DFT results

According to r²SCAN, the (01$\bar{1}$2) surface plane of barium cadmium tantalate (P$\bar{3}$m1) (terminated by a half-occupied layer of O, with BaTa beneath) has a calculated band gap at the surface of 4.10 eV.

At the r2SCAN with HSE06 band edges level, Li on Ca's site in Ca2SnO4 (Imma) (site 4e at 0 0.25 0.61) (remark: further charges may be stable) shows an E(0/1-) - E$_{VBM}$ of 1.11 eV and an E$_{CBM}$ - E(0/1-) of 2.63 eV.